Calculated properties

1. Cl-covered Si(100)-p(2×1) with all dimers doubly occupied (one Cl per dimer Si), surface Si atom (bonded to 3 Si, and to Si of the adsorbate; 1.9 Å below the adsorbate-free surface's top heavy atom) beside reacted SiF2 (turned into ClF2Si (with Cl from the slab, on Si)), coverage = 0.85/nm2: r2SCAN+rVV10 (remark: other products may be lower) d_min(Si–Si) 2.36 Å, Si-Si bond length (max) 2.42 Å, d(Si–Si) to the adsorbate 2.33 Å